formula; method; remark; r(Rh···C) of the scissile bond in the transition structure [angstrom]; abs(ν_imag) at the TS, rigid slab [cm^-1]; net adsorbate charge at the transition state from Bader analysis [e]; ZPE difference between transition state and initial state [eV]
RhO(CH2CHCHCH2)(ads) → RhO(ads) + CH2CHCHCH2(ads) on Rh(111); rev-vdW-DF2; close to its periodic image, so may depend on the cell's size; 3.09; 121; -0.66; -0.04